With DFT-r2SCAN, we obtain for the (11-20) surface of InBNSb (R3m) (9.0 Å film) a density of states within about 0.2 eV of the Fermi energy of 0.264 states/eV per atom. Calculations on Ti2HfCN2 (P-3m1, no. 164) with DFT (LDA) yield a density of states within about 0.2 eV of the Fermi energy of 0.324 states/eV per atom, a Hill-averaged shear modulus G_H of 195.7 GPa, an aggregate Young's modulus Y (VRH) of 477.5 GPa, a C11 of 526.8 GPa, a C12 of 131.2 GPa and a C13 of 183.7 GPa. With DFT (LDA), we obtain for a (11-20)-oriented TaNbN2 surface (P-6m2, no. 187) (8.8 Å slab) a density of states within about 0.2 eV of the Fermi energy of 0.536 states/eV per atom. With DFT-PBEsol, we obtain for the (100) surface of InBi (indium bismuthide) (P4/nmm, no. 129) (12.2 Å slab) (remark: doubtful) a density of states within about 0.2 eV of the Fermi energy of 0.486 states/eV per atom. With DFT-r2SCAN, we obtain for TaNb2CN2 (Immm, no. 71) a density of states within about 0.2 eV of the Fermi energy of 0.405 states/eV per atom. Calculations on CaNi2P2 (I4/mmm) with DFT-r2SCAN yield a density of states within about 0.2 eV of the Fermi energy of 0.410 states/eV per atom. With DFT-PBEsol, we obtain for a (001)-oriented MoRuNi surface (C2/m, no. 12) (18.0 Å slab) a density of states within about 0.2 eV of the Fermi energy of 1.075 states/eV per atom. With DFT-PBE, we obtain for a (11-20)-oriented CoAgAl4 surface (R-3m, no. 166) (4.1 Å slab) (remark: doubtful) a density of states within about 0.2 eV of the Fermi energy of 0.531 states/eV per atom.